- NaC2N3 [C2]: r²SCAN ρ_calc 2.14 g cm⁻³, energy relative to competing phases 32 meV atom⁻¹, E_coh per atom 5.33 eV atom⁻¹
- CaCuBi [P63/mmc]: r²SCAN ρ_calc 6.97 g cm⁻³, energy relative to competing phases 51 meV atom⁻¹, E_coh per atom 3.33 eV atom⁻¹, DOS(E_F) 0.03 per eV per atom
- PdAu2O4 [Immm]: r2SCAN+rVV10 ρ_calc 10.23 g cm⁻³, energy relative to competing phases 30 meV atom⁻¹, E_coh per atom 3.66 eV atom⁻¹
- BOF [Pmn21, No. 31]: r2SCAN+D4 ρ_calc 2.91 g cm⁻³, energy relative to competing phases 34 meV atom⁻¹
- Ru2P [Fm-3m, No. 225]: r²SCAN ρ_calc 9.25 g cm⁻³, E_coh per atom 5.69 eV atom⁻¹, DOS(E_F) 1.20 per eV per atom; vs experiment: Ru2P (Pnma): density 9.855 g/cm³ (x-ray)
- Sr4N2Se [Cmcm, No. 63]: r²SCAN ρ_calc 4.50 g cm⁻³, energy relative to competing phases 29 meV atom⁻¹, E_coh per atom 3.89 eV atom⁻¹
- Mg(OH)2 [Pna21, No. 33]: r2SCAN+rVV10 ρ_calc 2.56 g cm⁻³, energy relative to competing phases 50 meV atom⁻¹, E_coh per atom 4.30 eV atom⁻¹; vs experiment: Mg(OH)2 (P-3m1): cohesive energy 2005.9 kJ/mol (298 K); Mg(OH)2 (brucite, P-3m1): density 2.39 g/cm³ (from specific gravity)
- Sr2CrNbO6 [Fm-3m]: r2SCAN+U ρ_calc 5.63 g cm⁻³, energy relative to competing phases -64 meV atom⁻¹
- chalcopyrite CuAlSe2: PBE ρ_calc 4.64 g cm⁻³, energy relative to competing phases -47 meV atom⁻¹, E_coh per atom 3.68 eV atom⁻¹; vs experiment: density 4.7 g/cm³ (chalcopyrite)
- Cs3BaClF4 [I4/mcm, No. 140]: r²SCAN ρ_calc 4.09 g cm⁻³, E_coh per atom 3.97 eV atom⁻¹
- Y2CF2 [P-3m1, No. 164]: r²SCAN ρ_calc 5.15 g cm⁻³, energy relative to competing phases -106 meV atom⁻¹, E_coh per atom 6.23 eV atom⁻¹
- ScCoAl5 [P4/mmm, No. 123]: r²SCAN ρ_calc 3.55 g cm⁻³, energy relative to competing phases -4 meV atom⁻¹, E_coh per atom 4.29 eV atom⁻¹, DOS(E_F) 0.30 per eV per atom